The reaction O-H* + O-SiH3* → (O)2SiH2* + H2 (later ligand exchange; following O-H* + SiH3(NiPr2) → O-SiH3* + HNiPr2; the grafted Si is bonded to two O of the surface) on hydroxylated monoclinic HfO2 (-111) with terminal and bridging OH densities of 2.3 and 2.3 nm⁻² respectively (in-plane supercell area of 1.31 nm²) was studied in r²SCAN+rVV10 (remark: this method missed its lab check on barriers; a higher saddle may lie on the way; the saddle covers only a later part of the step; the saddle covers only part of the step), where its Ea,rev (from adsorbed products) equals 0.15 eV.
The etch step (*N)SiF3 + HCl(g) + H2O(g) → *NH + H2O(g) + SiClF3(g) (HCl breaking the last Si-N back bond, with H2O as the proton's relay; once the site has reacted with 2 HF; the site also has a dative bond) on β-Si3N4(0001) with 6.0 NH2 and 6.0 NH per nm² (1.50 nm² cell) was studied in r²SCAN+rVV10 (remark: this method missed its lab check on barriers; a higher saddle may lie on the way; other bonds change too; the by-product is still bonded; the reference surface relaxed to a lower form; the saddle covers only a later part of the step; the saddle covers only part of the step), where its Ea,rev (from the adsorbed products) equals 1.01 eV.
Within ωB97M-V//r²SCAN+rVV10, the reaction GaCl3(g) → GaCl2* + Cl* (dissociative adsorption; GaCl2 goes to the P atom and Cl to the In atom) at two bonded surface atoms (bare In and bare P) on clean InP(111)A-2×2 (1.80 nm² cell) (remark: r2SCAN+rVV10 missed its lab check on barriers; other bonds change too) is found to have a reverse barrier of 0.79 eV.
The ligand transfer O* + GeF4 → O-GeF3* + F*, which hands F to a top Zn atom (originally bonded to 3 O) on wurtzite-type ZnO(10-10), clean surface (surface area of 1.34 nm² per cell) was studied in r²SCAN+rVV10 (remark: not checked against measurements; a higher saddle may lie on the way; the saddle covers only a later part of the step; the saddle covers only part of the step), where its reverse barrier equals 0.48 eV.
The etch step *OH + *OH → *O + H2O(g) (H2O forming from OH and a neighbouring OH; once the site has reacted with 2 HF) on clean bixbyite-type In2O3(111) (simulation cell of 1.78 nm²) was studied in rev-vdW-DF2//r²SCAN+rVV10 (remark: not checked against measurements; the initial surface may have a lower form; the product is barely a minimum), where its reverse barrier height measured from the adsorbed product state equals 0.03 eV.
a Si dangling bond (backed by two O and one Si) near the interface of SiO2 on Si0.75Ge0.25(110) strained to Si (1.4 Å into the amorphous SiO2 from interface 1, total charge 0, reaction: Si• + NH3 → Si-NH2 + H) was studied in RPBE (remark: one path at one site in one model; the bonds that change differ from those named; the released atom ends up bonded, not free; only one step of a longer route, starting from an intermediate; not checked against measurements), where its reverse barrier equals 0.54 eV.
a regular O atom near the interface of HfO2 on Si(001) (0.1 Å into the amorphous HfO2 from interface 2, the lower (001) face of Si against HfO2, total charge +1, reaction: H in a bond of the channel → H on the interface's O) was studied in HISS (remark: one path at one site in one model; an end point may not be fully relaxed; more than one step, with one saddle converged; the path dips below its end; not checked against measurements), where its reverse barrier equals 1.14 eV.
Within r²SCAN+rVV10, near-interface V_O for SiO2 on the polar c-plane faces of 4H-SiC (5.2 Å into the amorphous SiO2 from interface 1, the Si face, (0001), of 4H-SiC against SiO2, total charge 0, reaction: Si-Si + a free H atom → Si• + H-Si, or a bridge of H) (remark: one path at one site in one model; more than one step, with one saddle converged; not checked against measurements) is found to have a reverse barrier of 1.94 eV.
The reaction GaCl3(g) → GaCl2* + Cl* (dissociative adsorption; GaCl2 goes to the N atom and Cl to the Al atom) at two bonded surface atoms (bare Al and bare N) on clean AlN (10-10) (A = 1.23 nm² per surface cell) was studied in RPBE//r²SCAN+rVV10 (remark: r2SCAN+rVV10 missed its lab check on barriers; a higher saddle may lie on the way; the saddle covers only a later part of the step; the saddle covers only part of the step; the saddle may be that of another motion), where its reverse barrier equals 0.17 eV.
Within HSE06, regular Si–O bond, near-interface, SiO2 on GaN polar faces (1.3 Å into the amorphous SiO2 from interface 1, the Ga face, (0001), of GaN against SiO2, total charge 0, reaction: Si-O + NH3 → Si-NH2 + H-O) (remark: one path at one site in one model; not checked against measurements) is found to have a reverse barrier of 3.05 eV.
Within HSE06-D3(BJ)//r²SCAN+rVV10, the etch step (*O)SiF3 + HF(g) + NH3(g) → *OH + NH3(g) + SiF4(g) (HF breaking the last Si-O back bond, with NH3 as the proton's relay; once the site has reacted with 2 HF) on a-SiO2 with 4.1 F atoms/nm² (Si site with initial Si-F bond lengths of 1.56, 1.57 and 1.57 Å and Si-O of 1.60 Å, cleavage of the 1.60 Å bond, 1.45 nm² surface cell) (remark: r2SCAN+rVV10 missed its lab check on barriers; a barrierless path may exist; a higher saddle may lie on the way; one patch of a glass that a learned potential made; one site of one small amorphous model; the saddle covers only a later part of the step; the saddle covers only part of the step; the surface is metastable, as it has a lower form) is found to have a reverse barrier height measured from the adsorbed product state of 0.10 eV.
Within RPBE//r²SCAN+rVV10, the etch step SOCl2(g) → Cl (on 1 Ni) + SOCl (on 2 Ni and 1 O), with the surface's Ni-O parted (SOCl2 breaking its S-Cl bond) on (100)-oriented NiO with a clean surface (surface area of 1.38 nm² per cell) (remark: not checked against measurements; no Hubbard U; the path starts from an adduct; the saddle covers only a later part of the step; the saddle covers only part of the step; the saddle may be that of another motion) is found to have a reverse barrier of 0.10 eV.
The reaction O-H* + InMe3 → O-InMe2* + CH4 (first ligand exchange) on hydroxylated (0001) surface of hexagonal La2O3 with 10.0 OH groups per nm² (A = 1.20 nm² per surface cell) was studied in rev-vdW-DF2//r²SCAN+rVV10 (remark: r2SCAN+rVV10 missed its lab check on barriers; other bonds change too), where its activation energy of the reverse reaction starting from the adsorbed products equals 1.33 eV.
The etch step (*Si)3Si(OH) + H2O(g) + H2O(g) → (*Si)2Si(OH)2 + *SiH + H2O(g) (H2O breaking the Si-Si back bond, with a second H2O as the proton's relay) on OH-Si(111) (every atop Si site bearing one OH) (simulation cell of 1.15 nm²) was studied in HSE06-D3(BJ)//r²SCAN+rVV10 (remark: r2SCAN+rVV10 missed its lab check on barriers; a barrierless path may exist; a higher saddle may lie on the way; the saddle covers only a later part of the step; the saddle covers only part of the step), where its reverse barrier height measured from the adsorbed product state equals 1.93 eV.
Within HSE06-D3(BJ)//r²SCAN+rVV10, the reaction O-H* + SiH3(NiPr2) → O-SiH3* + HNiPr2 (first ligand exchange) on 4H-SiC(0001) with 1 ML OH (one per top Si atom) (A = 0.98 nm² per surface cell) (remark: r2SCAN+rVV10 missed its lab check on barriers; a higher saddle may lie on the way; a lower path may exist; on the hexagonally stacked one of this polytype's two terraces; the by-product is still bonded) is found to have an activation energy of the reverse reaction starting from the adsorbed products of 0.50 eV.
Within ωB97M-V//r²SCAN+rVV10, the etch step *GaCl + *N + HF(g) + HF(g) → *GaCl-F + *N-H + HF(g), where F is shared with Ga and Ga (HF splitting its H-F bond over GaCl and N, with a second HF as the proton's relay) on GaN(0001), with three Cl for every four top Ga atoms (at a site where one N atom starts bonded to Ga at 1.93, Ga at 1.94, Ga at 1.95, Ga at 1.98 Å, 1.05 nm² cell) (remark: not checked against measurements; a higher saddle may lie on the way; other bonds change too; the polar slab has an unscreened field; the product isn't quite the equation's; the saddle covers only a later part of the step; the saddle covers only part of the step) is found to have a reverse activation energy from an intermediate of 0.84 eV.
Within HISS, an As DB (backed by 2 Ga) near the Al2O3/GaAs(001) interface (As-terminated GaAs) (0.7 Å into the GaAs from interface 1, the upper As-terminated (001) face of GaAs against Al2O3, total charge 0, reaction: among the atoms of As-H + HF, a step that breaks As-H and F-H and forms As-As and H-H) (remark: one path at one site in one model; a more direct path may be much lower; a doubtful saddle; no saddle lies above both ends; not checked against measurements) is found to have a reverse barrier of 1.41 eV.
a Si DB backed by three Si atoms near the Si(001)/Al2O3 interface (0.9 Å into the Si from interface 1, the upper (001) face of Si against Al2O3, total charge 0, reaction: Si-H + NH3 → Si-NH2 + H2) was studied in RPBE (remark: one path at one site in one model; an end point may not be fully relaxed; more than one step, with one saddle converged; not checked against measurements), where its reverse barrier equals 1.49 eV.
The reaction CH3* + H* → CH4(g) (recombinative desorption) at two neighbouring top atoms (In-CH3 and In-H) on H-terminated InN(0001) apart from the reaction site (0.75 ML H coverage, 1.30 nm² surface cell) was studied in RPBE//r²SCAN+rVV10 (remark: r2SCAN+rVV10 missed its lab check on barriers; its electronic state is in doubt), where its activation energy of the reverse reaction starting from the adsorbed products equals 1.72 eV.
Within rev-vdW-DF2//r²SCAN+rVV10, the reaction O-H* + BCl3 → O-BCl2* + HCl (first ligand exchange) on α-Al2O3(0001) after chlorination, with 5.1 terminal Cl/nm² and 5.1 bridging OH/nm² (in-plane supercell area of 1.37 nm²) (remark: r2SCAN+rVV10 missed its lab check on barriers; other bonds change too) is found to have an Ea,rev (from adsorbed products) of 0.82 eV.
The etch step (*Ge)2(*SiH)Ge• + SF4(g) → (*Ge)2(*SiH)GeF + SF3(g) (the dangling bond taking F from SF4) on (100) surface of Si0.5Ge0.5 in the 2×1 reconstruction with one H at each end of every dimer (simulation cell of 1.22 nm²) was studied in HSE06-D3(BJ)//r²SCAN+rVV10 (remark: this method missed its lab check on barriers; its electronic state is in doubt; one random arrangement of the alloy; semilocal DFT tends to lower or remove radicals' barriers), where its reverse barrier height measured from the adsorbed product state equals 1.13 eV.